{"compound": "GaAs", "system": "oxygen–gallium complex (O_As–Ga_As), defect charge of +1", "method": "DFT (r2SCAN)", "remark": "such values missed their lab check; the ground state's spin is unsure; one k-point can split like atoms by about 0.3 eV", "initial-state ΔBE(As 3d) vs. defect-free crystal (single atom at r = 3.2 Å from defect center) [eV]": 0.50, "initial-state As 3d core-level binding-energy shift relative to the perfect crystal (single atom 3.3 Å from the defect center, lower value of the 2 inequivalent sites at that distance) [eV]": 0.02, "initial-state As 3d core-level shift (CLS, binding-energy scale) from pristine bulk for one atom in the shell 3.3 Å from the defect center, higher in value of the shell's 2 site classes [eV]": 0.11, "initial-state ΔBE(As 3d) vs. defect-free crystal (single atom at r = 4.2 Å from defect center) [eV]": 0.15, "initial-state ΔBE(As 3d) vs. defect-free crystal (single atom at r = 4.6 Å from defect center) [eV]": 0.32, "initial-state As 3d core-level binding-energy shift relative to the perfect crystal (single atom 5.0 Å from the defect center, lower value of the 2 inequivalent sites at that distance) [eV]": 0.10}
{"compound": "CuAu-I ordered InGaAs₂", "space_group": "P4̄m2", "system": "vacancy–tellurium complex (Vac_As–Te_As), (001) layers occupied alternately by In and Ga (in practice a mostly random solid solution), charge q = 0", "method": "DFT (r2SCAN)", "remark": "such values missed their lab check; one k-point can split like atoms by about 0.3 eV", "initial-state As 3d core-level binding-energy shift relative to the perfect crystal (single atom 2.9 Å from the defect center, lower value of the 2 inequivalent sites at that distance) [eV]": -0.12, "initial-state As 3d core-level shift (CLS, binding-energy scale) from pristine bulk for one atom in the shell 2.9 Å from the defect center, higher in value of the shell's 2 site classes [eV]": 0.04, "initial-state ΔBE(As 3d) vs. defect-free crystal (single atom at r = 4.5 Å from defect center) [eV]": 0.23, "initial-state ΔBE(As 3d) vs. defect-free crystal (single atom at r = 4.9 Å from defect center) [eV]": -0.19, "initial-state ΔBE(As 3d) vs. defect-free crystal (single atom at r = 5.0 Å from defect center) [eV]": -0.27, "initial-state As 3d core-level binding-energy shift relative to the perfect crystal, averaged over 2 atoms 5.4 Å from the defect center [eV]": 0.04}